Computed values

| Formula | Symmetry | Method | Result | experiment |
|---|---|---|---|---|
| Ga2 H7 Na1 | Pc, No. 7 | r2SCAN | density 1.88 g cm⁻³; atomisation energy per atom 2.36 eV per atom | - |
| quadruple perovskite CeCu3Cr4O12 | - | r2SCAN+U | density 6.23 g cm⁻³; formation energy ΔE_cp relative to the most competing phases 1 meV/atom; density of states at the Fermi level 0.12 per eV per atom | - |
| Na2(OH)I | I4/mmm | PBE | density 2.08 g cm⁻³; formation energy ΔE_cp relative to the most competing phases 26 meV/atom; atomisation energy per atom 3.05 eV per atom | - |
| double perovskite Ba2LuNbO6 | - | PBE | density 7.05 g cm⁻³; formation energy ΔE_cp relative to the most competing phases -49 meV/atom; atomisation energy per atom 6.46 eV per atom | - |
| O3 V2 | Cmc2_1, No. 36 | r2SCAN+U | density 3.10 g cm⁻³; formation energy ΔE_cp relative to the most competing phases 258 meV/atom | O3 V2 (R-3c): density = 4.84 g/cm³ (specific gravity) |
| Th3RuPt2Al3 | P-62m | r2SCAN | density 11.12 g cm⁻³; formation energy ΔE_cp relative to the most competing phases 1 meV/atom; atomisation energy per atom 6.13 eV per atom; density of states at the Fermi level 0.64 per eV per atom | - |
| B4 Ir4 K1 | P4_2/n, No. 86 | r2SCAN | density 12.19 g cm⁻³; atomisation energy per atom 6.31 eV per atom; density of states at the Fermi level 0.32 per eV per atom | - |
| Al1 Cl6 Fr3 | P4_2/m, No. 84 | r2SCAN+rVV10 | density 4.79 g cm⁻³; formation energy ΔE_cp relative to the most competing phases 11 meV/atom | - |
| YCI | C2/m | r2SCAN+rVV10 | density 5.14 g cm⁻³; formation energy ΔE_cp relative to the most competing phases -20 meV/atom; atomisation energy per atom 5.56 eV per atom; density of states at the Fermi level 0.33 per eV per atom | - |
| BiMnS2I | R3m | r2SCAN+rVV10 | density 5.77 g cm⁻³; formation energy ΔE_cp relative to the most competing phases 91 meV/atom; atomisation energy per atom 3.37 eV per atom | - |
| Ba2 Co1 O7 Si2 | P-42_1m, No. 113 | PBEsol | density 4.63 g cm⁻³ | - |
| Eu1 H2 O2 | P-3m1, No. 164 | r2SCAN+rVV10 | density 5.08 g cm⁻³; formation energy ΔE_cp relative to the most competing phases 36 meV/atom; atomisation energy per atom 4.49 eV per atom; density of states at the Fermi level 0.29 per eV per atom | - |